* tetragonal Cs2I3K7O3 (P4/mmm, No. 123): r²SCAN density 3.30 g cm⁻³, E_hull (compound itself excluded from the hull) 35 meV atom⁻¹, cohesion energy 2.70 eV/atom
* ThHg (P4/mmm): PBEsol ω_log 8.3 meV, intrinsic London penetration depth 41 nm, ξ_0 (clean limit) 1604 nm, λ⟨ω²⟩ 40 meV²